[DD-PBE0 on HSE06 geometries] cubic BN in F-43m, No. 216, vanadium at the B position, charge 0, spin 1, about Td symmetry, nucleus: B with 4 N at 1.56 Å, 3.61 Å from the atom with the most spin, mean of 6 alike: isotropic ¹¹B hyperfine coupling a = 0.12 MHz, axial ¹¹B hyperfine coupling b (A∥ = a + 2b) = 0.57 MHz, quadrupole coupling eQVzz/h of ¹¹B = -0.05 MHz, net spin on the atom (in its Voronoi cell) = 0.000 electrons